DFT results

According to PBEsol, GaBN2 (P3m1, trigonal) has an elastic constant C13 of 108.4 GPa, an elastic constant C33 of 688.4 GPa, an elastic constant C44 of 126.5 GPa, a Poisson's ratio (Voigt–Reuss–Hill average) of 0.264, an empirically estimated Vickers hardness of 20.78 GPa and a polycrystalline P-wave velocity of 9.023 km s⁻¹.